[r2SCAN+U] Ag2CuMnO4 (space group P2/m): modulus of rigidity = 38 GPa, modulus of elasticity = 104 GPa
[r2SCAN+rVV10] Cd5Se4S (space group R3m): modulus of rigidity = 15 GPa, modulus of elasticity = 41 GPa